Simulation summary

WCu2Al (P4mm) was studied in EAM (force field), where its lowest optical phonon at the zone centre (negative if imaginary) equals 109.6 cm⁻¹.
Within M11-L, ordered Ge0.25Si0.75 (#10) (-0.5% (010) biaxial strain) is found to have a computed smallest direct gap of 0.874 eV.
Ta2NbSe6H3 (Cm) was studied in rVV10, where its volume equals 17 Å³ per atom.
Within PBEsol, KPbIrH6 (#156) is found to have a volume of 13 Å³ per atom.